DFT results

At the PBEsol+SOC level, Ir2NiSn in P4/mmm (on the lattice of Co2NiSn) shows a net moment of 0.0 μB per atom.
At the MN15 level, the calcium vanadium oxide CaV2O4 in #227 shows a net moment of 0.6 μB per atom.
At the r²SCAN+rVV10 level, Rb2CoF6 in Fm-3m (-3.6% uniaxial strain along [001]) shows a net moment of 0.6 μB per atom.
According to PBEsol+SOC, ferric telluride in #148 has a net moment of 0.4 μB per atom.
At the r2SCAN level, CaEuFe4Si4 in Cmmm (-1% biaxial strain in the (010) plane) (remark: doubtful: it relaxed to a cell whose proportions differ from the given one's by over 8%) shows a net moment of 1.5 μB per atom.
At the WC level, V4CrFe3 intermetallic in #123 shows a net moment of 0.2 μB per atom.
At the HSE06 level, MnNi3Co intermetallic in #107 shows a net moment of 1.6 μB per atom.
At the MS0 level, the manganese selenide Mn3Se4 in #176 (AFM, alternating (0001) planes) shows a net moment of 0.0 μB per atom.
According to r2SCAN, Mn5In in Cmmm (+2% uniaxial strain along [010], other dimensions held) (remark: doubtful: it relaxed to a cell whose proportions differ from the given one's by over 8%) has a net moment of 3.1 μB per atom.
At the TM level, Ni2Pd intermetallic in #10 shows a net moment of 0.6 μB per atom.
At the PBEsol level, MnIrCoAl in P4/nmm (+2.4% uniaxial strain along [001], other dimensions held) shows a net moment of 1.1 μB per atom.
According to r2SCAN, Fe3C2 in Cmcm has a net moment of 0.8 μB per atom.
At the r2SCAN level, Y3Co7Pt2 in R-3m shows a net moment of 0.8 μB per atom.
At the PBEsol level, MnCo2Tl3 intermetallic in #123 shows a net moment of 0.8 μB per atom.
At the HISS level, the sodium nickel lead oxide Na2NiPbO4 in #10 shows a net moment of 0.2 μB per atom.
According to HSE06, the calcium lanthanum cobalt arsenide CaLaCo4As4 in #123 has a net moment of 0.4 μB per atom.